Calculated properties

Compound & Symmetry & experiment & Method & Calculated band gap [eV] \\
\hline
CaIn2S4 & P4122 & CaIn2S4 (Fd-3m): band gap = 1.98 eV & HSE06 & 1.92 \\
CrVO4-type aluminum phosphate & - & AlPO4 (phase not stated): optical gap = 8.1 eV & HSE06 & 7.26 \\